DFT results

InSbS (C2/m)
functional: r2SCAN+rVV10 and r2SCAN
frequency of the most intense IR-active phonon: 234 cm^-1
integrated intensity of the strongest infrared absorption band: 331 km/mol
total IR intensity: 789 km/mol
highest longitudinal-optic (LO) polar mode frequency: 287 cm^-1

CuAl<sub>2</sub>AsSe<sub>2</sub> (I-4m2, No. 119)
functional: r2SCAN meta-GGA
elastic tensor component C<sub>11</sub>: 132 GPa
elastic tensor component C<sub>12</sub>: 32.9 GPa
elastic tensor component C<sub>13</sub>: 57.2 GPa
elastic tensor component C<sub>33</sub>: 101 GPa
elastic tensor component C<sub>44</sub>: 44.3 GPa
elastic tensor component C<sub>66</sub>: 22.1 GPa

W<sub>2</sub>SeS<sub>3</sub> (Pm, No. 6), holes
functional: HSE06 + spin-orbit coupling
thermoelectric power (TEP) at 300 K with doping of 1e+18 per cubic centimetre: 438 μV K⁻¹
thermoelectric power (TEP) at 300 K with doping of 1e+19 per cubic centimetre: 245 μV K⁻¹
thermoelectric power (TEP) at 300 K with doping of 1e+20 per cubic centimetre: 87 μV K⁻¹
thermoelectric power (TEP) at 300 K with doping of 1e+21 per cubic centimetre: 36 μV K⁻¹

lithium decahydro-closo-decaborate (Li<sub>2</sub>B<sub>10</sub>H<sub>10</sub>) (P6<sub>4</sub>22, No. 181), holes
functional: HSE06 + spin-orbit coupling
remark: The holes are so heavy that they may hop rather than move in bands, which the calculation assumes
thermoelectric power (TEP) at 900 K with doping of 1e+18 per cubic centimetre: 898 μV K⁻¹
thermoelectric power (TEP) at 900 K with doping of 1e+19 per cubic centimetre: 700 μV K⁻¹
thermoelectric power (TEP) at 900 K with doping of 1e+20 per cubic centimetre: 501 μV K⁻¹
thermoelectric power (TEP) at 900 K with doping of 1e+21 per cubic centimetre: 302 μV K⁻¹